Simulation summary

crystal & space group & case & method & remark & result \\
\hline
monoclinic HfO2 & P21/c & Y on Hf's site next to interstitial Cu, charge +1, spin 1/2, about C1 symmetry, nucleus: Y with 7 O at 2.16 to 2.34 Å, part of the defect, 3.0 Å from the atom with the most spin & r2SCAN on HSE06 geometries & - & net spin on the atom (in its Voronoi cell) -0.002 electrons \\
4H-SiC & - & Ag interstitial, 4H polytype, charge 0, spin 1/2, about Cs symmetry, nucleus: Si with 4 C at 1.85 to 1.91 Å and 1 Si at 2.44 Å, 2.44 Å from the atom with the most spin & PBEsol on HSE06 geometries & this charge is never the stable one & net spin on the atom (in its Voronoi cell) 0.043 electrons \\
ZrHfO$_4$ & Pc & defect pair of Ti substituting for Hf and F substituting for O, polar orthorhombic phase, Hf and Zr in alternate (001) planes, charge +2, spin 1/2, on the O site with 1 Hf and 2 Zr at a mean 2.11 Å, about C1 symmetry, nucleus: F with 2 Zr at 2.11 to 2.24 Å and 1 Ti at 2.44 Å, part of the defect, 2.75 Å from the atom with the most spin & PBEsol on HSE06 geometries & - & net spin on the atom (in its Voronoi cell) -0.001 electrons \\
diamond-cubic Ge & - & Co interstitial, at the measured lattice, charge +1, spin 1, about Td symmetry, nucleus: Ge with 4 Ge at 2.45 to 2.49 Å and 1 Co at 2.85 Å, 2.85 Å from the atom with the most spin, mean of 6 alike & PBEsol on HSE06 geometries & - & net spin on the atom (in its Voronoi cell) 0.002 electrons \\
hexagonal La$_2$O$_3$ & - & defect pair of an O-site vacancy and Y substituting for La, charge +1, spin 1/2, on the O site with 6 La at a mean 2.73 Å, about Cs symmetry, nucleus: La with 6 O at 2.30 to 2.72 Å, with the most spin, mean of 2 alike & HSE06 hybrid DFT & - & net spin on the atom (in its Voronoi cell) 0.126 electrons; net s spin on the atom (in its PAW sphere) 0.003 electrons; net p spin on the atom (in its PAW sphere) 0.009 electrons; net d spin on the atom (in its PAW sphere) 0.015 electrons; net f spin on the atom (in its PAW sphere) 0.005 electrons \\